Calculated properties

TiWRu3Co2Ni in I2_12_12_1, at a pressure of 2 GPa by vdW-DF-cx => calculated band gap 0.00 eV
Cu9Ni2Au in P4/mmm by DFT (LDA) => calculated band gap 0.00 eV
USiS in P4/nmm by DFT (LDA) => calculated band gap 0.00 eV
Sr3As2O4Te2 in R-3m by r2SCAN+D3(BJ) => calculated band gap 1.84 eV